crystal, system, theory, remark, adsorption energy before reaction (negative if bound) [eV], reaction energy (from the separated reactants to the product) [eV]
otherwise H-passivated Si(001)-2×1 surface, "reaction SiCl4(g) → SiCl3* + Cl* (dissociative adsorption) at neighbouring atoms of two dimers in one row (bare Si and bare Si), in-plane supercell area 2.36 nm²", r2SCAN+rVV10, not checked against measurements, -0.37, -2.62